First-principles data

zinc-blende aluminum antimonide by r2SCAN -> mass per unit volume 4.19 g/cm3, formation energy with respect to competing phases -266 meV per atom, atomization energy per atom 3.33 eV atom⁻¹; vs measured: density 4.25 g/cm³ (zincblende), cohesive energy 3.3 eV per atom (zincblende)
Cu₂InSe₃ (space group Cc, #9) by HSE06+D3 -> mass per unit volume 5.99 g/cm3, formation energy with respect to competing phases 50 meV per atom
C12A7 electride (Ca₆Al₇O₁₆) (space group I4̄3d, #220) by r2SCAN -> mass per unit volume 2.64 g/cm3, formation energy with respect to competing phases 0 meV per atom, atomization energy per atom 6.14 eV atom⁻¹, DOS(EF) 0.07 per eV per atom
Ti₇Sn₃H₂ (space group Cmmm, #65) by r2SCAN -> mass per unit volume 6.28 g/cm3, formation energy with respect to competing phases 4 meV per atom, atomization energy per atom 4.37 eV atom⁻¹, DOS(EF) 0.51 per eV per atom
Dy2Hg3Sn3 (space group Pmmm) by r2SCAN -> mass per unit volume 11.00 g/cm3, formation energy with respect to competing phases 17 meV per atom, DOS(EF) 0.40 per eV per atom
La₃B₂N₄ (space group Immm, #71) by optB86b-vdW -> mass per unit volume 6.48 g/cm3, formation energy with respect to competing phases -22 meV per atom, DOS(EF) 0.13 per eV per atom; vs measured: density 6.42 g/cm³ (orthorhombic, calculated from X-ray cell, X-ray diffraction)
Sc₃GeN₂ (space group P3̄m1, #164) by r2SCAN -> mass per unit volume 4.66 g/cm3, formation energy with respect to competing phases 57 meV per atom, atomization energy per atom 5.94 eV atom⁻¹, DOS(EF) 0.17 per eV per atom
La₂Cu₂O₅ (space group Pbam, #55) by r²SCAN+U -> mass per unit volume 7.17 g/cm3, formation energy with respect to competing phases 18 meV per atom
Ba₃HfTa₄O₁₅ (space group Pc, #7) by r2SCAN -> mass per unit volume 7.98 g/cm3, formation energy with respect to competing phases 5 meV per atom, atomization energy per atom 7.14 eV atom⁻¹
Ni (space group Fm-3m) by PBEsol -> mass per unit volume 9.39 g/cm3, formation energy with respect to competing phases 0 meV per atom, DOS(EF) 1.67 per eV per atom; vs measured: density 8.91 g/cm³ (fcc, 298 K)
cubic perovskite rubidium manganese fluoride by r²SCAN+rVV10 -> mass per unit volume 4.39 g/cm3, formation energy with respect to competing phases -30 meV per atom, atomization energy per atom 4.43 eV atom⁻¹; vs measured: density 4.32 g/cm³ (perovskite)
Mg₂CdZn₂Se₅ (space group Imm2, #44) by r2SCAN -> mass per unit volume 4.51 g/cm3, formation energy with respect to competing phases 14 meV per atom, atomization energy per atom 3.08 eV atom⁻¹
K₂BeO₂ (space group P2₁/c, #14) by r2SCAN -> mass per unit volume 2.49 g/cm3, formation energy with respect to competing phases 1 meV per atom, atomization energy per atom 4.24 eV atom⁻¹
YHf₃N₄ (space group P6₃/mmc, #194) by r2SCAN -> mass per unit volume 11.55 g/cm3, formation energy with respect to competing phases 39 meV per atom, atomization energy per atom 7.20 eV atom⁻¹, DOS(EF) 0.28 per eV per atom
CoCu₃Al₆ (space group P3m1, #156) by r2SCAN -> mass per unit volume 4.82 g/cm3, formation energy with respect to competing phases -11 meV per atom, atomization energy per atom 4.11 eV atom⁻¹, DOS(EF) 0.17 per eV per atom
Rb₂BaBr₄ (space group I4̄2d, #122) by r²SCAN+rVV10 -> mass per unit volume 4.24 g/cm3, formation energy with respect to competing phases -3 meV per atom, atomization energy per atom 3.64 eV atom⁻¹
SrCu₄Si (space group Cmmm, #65) by r2SCAN -> mass per unit volume 6.53 g/cm3, formation energy with respect to competing phases 47 meV per atom, atomization energy per atom 3.84 eV atom⁻¹, DOS(EF) 0.42 per eV per atom
zircon-type yttrium arsenate by r²SCAN+rVV10 -> mass per unit volume 4.85 g/cm3, formation energy with respect to competing phases 8 meV per atom, atomization energy per atom 5.81 eV atom⁻¹; vs measured: density 4.866 g/cm³ (chernovite, single crystal, calculated from X-ray cell)
Cd4In2O7 (space group P63/mmc) by r2SCAN -> mass per unit volume 6.66 g/cm3, formation energy with respect to competing phases 97 meV per atom, atomization energy per atom 3.63 eV atom⁻¹
Sc₂NiAs (space group Amm2, #38) by r2SCAN -> mass per unit volume 5.26 g/cm3, formation energy with respect to competing phases 36 meV per atom, atomization energy per atom 4.89 eV atom⁻¹, DOS(EF) 0.44 per eV per atom
CaCu₄P₂ (space group P4₂/mnm, #136) by r2SCAN -> mass per unit volume 5.96 g/cm3, formation energy with respect to competing phases -24 meV per atom, atomization energy per atom 4.00 eV atom⁻¹, DOS(EF) 0.17 per eV per atom
TiTaSi (space group Fmmm, #69) by r2SCAN -> mass per unit volume 9.04 g/cm3, formation energy with respect to competing phases -11 meV per atom, atomization energy per atom 6.46 eV atom⁻¹, DOS(EF) 0.59 per eV per atom
La₆Ge₃N₂ (space group I4/mmm, #139) by r2SCAN -> mass per unit volume 5.97 g/cm3, formation energy with respect to competing phases 37 meV per atom, atomization energy per atom 5.21 eV atom⁻¹, DOS(EF) 0.19 per eV per atom
Y₃AlS₆ (space group Pnnm, #58) by r2SCAN -> mass per unit volume 4.00 g/cm3, formation energy with respect to competing phases 21 meV per atom, atomization energy per atom 5.48 eV atom⁻¹
Ga3AlSe4 (space group P63mc) by r²SCAN+rVV10 -> mass per unit volume 4.65 g/cm3, formation energy with respect to competing phases 17 meV per atom, atomization energy per atom 3.67 eV atom⁻¹
NaTi₂O₄ (space group Pnma, #62) by r2SCAN -> mass per unit volume 4.16 g/cm3, formation energy with respect to competing phases -22 meV per atom, atomization energy per atom 6.14 eV atom⁻¹, DOS(EF) 0.28 per eV per atom
Ca₃MgAl₈ (space group R3m, #160) by r2SCAN -> mass per unit volume 2.43 g/cm3, formation energy with respect to competing phases 8 meV per atom, atomization energy per atom 3.33 eV atom⁻¹, DOS(EF) 0.43 per eV per atom
Hf₅Ge₃ (space group P6₃/mcm, #193) by r2SCAN -> mass per unit volume 12.20 g/cm3, formation energy with respect to competing phases 7 meV per atom, atomization energy per atom 6.22 eV atom⁻¹, DOS(EF) 0.37 per eV per atom
Ta₃NbSe₂ (space group P4mm, #99) by r²SCAN+rVV10 -> mass per unit volume 11.65 g/cm3, formation energy with respect to competing phases 7 meV per atom, atomization energy per atom 6.78 eV atom⁻¹, DOS(EF) 0.58 per eV per atom
Ruddlesden-Popper Ba2ZrO4 (space group I4/mmm) by r2SCAN -> mass per unit volume 6.02 g/cm3, formation energy with respect to competing phases -9 meV per atom, atomization energy per atom 6.40 eV atom⁻¹
Sc3MgIn4 (space group I4/mmm) by r2SCAN -> mass per unit volume 5.80 g/cm3, formation energy with respect to competing phases 23 meV per atom, atomization energy per atom 3.40 eV atom⁻¹, DOS(EF) 0.47 per eV per atom
Si₂TeSe (space group Pm, #6) by PBEsol -> mass per unit volume 4.89 g/cm3, formation energy with respect to competing phases 270 meV per atom, DOS(EF) 0.10 per eV per atom